Simulation summary

We ran r2SCAN+rVV10 on a surface N atom (bonded to H and 2 Si, and to Ru of the adsorbate; donating an H bond to N; 2.0 Å below the adsorbate-free surface's top heavy atom) beside intact adsorbed RuO4 on amorphous Si3N4 with NH2 and NH surface densities of 4.3 and 4.3 nm⁻², respectively (at a coverage of 0.86/nm²) (remark: one small patch, and a learned potential made the glass; the surface is metastable, as it has a lower form; a bond of the surface opens) and found that its N–H bond length is 1.03 angstrom, its smallest bond length d(N–Si) is 1.75 angstrom, its longest N–Si bond length is 1.79 angstrom, its N–Ru bond length to the adsorbate is 2.36 angstrom and its H-to-acceptor separation in the H bond donated to nitrogen is 2.26 angstrom.
We ran r2SCAN+rVV10 on an N atom (in C11H24HfN3; bonded to H, 2 C and Hf; donating an H bond to O) of reacted HfCp(NMe2)3 (split into C9H17HfN2 (on O) and C2H7N (with H from the slab, with no bond to the surface)) on amorphous HfO2 with 6.7 OH groups/nm² (at a coverage of 0.84/nm²) (remark: one small patch, and a learned potential made the glass; other products may be lower) and found that its N–H bond length is 1.02 angstrom, its N–C bond length is 1.47 angstrom, its N–Hf bond length is 2.61 angstrom, its H-to-acceptor separation in the H bond donated to oxygen is 2.26 angstrom and its height above the topmost non-hydrogen atom of the adsorbate-free surface is -0.5 angstrom.
We ran r2SCAN+rVV10 on an N atom (in a molecule with no bond to the surface; bonded to 2 H and C; accepting an H bond from O, donating an H bond to O) of intact adsorbed BuNH2 on (101) face of alpha-cristobalite SiO2 carrying 4.9 hydroxyls per square nanometre as single silanols (at a coverage of 0.61/nm²) and found that its N–H bond length is 1.02 angstrom, its N–C bond length is 1.48 angstrom, its H-bond distance as acceptor, measured to the H on the donor O is 1.50 angstrom, its H-to-acceptor separation in the H bond donated to oxygen is 2.24 angstrom and its height above the topmost non-hydrogen atom of the adsorbate-free surface is 1.4 angstrom.